Simulation summary

At the HSE06 (partly with r²SCAN force constants) + T-matrix and Boltzmann transport level, Mo on Si's site in 4H-SiC in P63mc (4H polytype, quasi-cubic (k) Si site, charge +2, no free-carrier scattering, 1e20 defects/cm³) (remark: the same calculation in r2SCAN missed its lab check on dopants that give free carriers; the defect's scattering is probably a little low; from a small supercell, whose images affect the defect strongly) shows a 300 K lattice thermal conductivity k_⊥c of 183 W/(m·K) and a κ_ph(300 K) along c of 158 W/(m·K).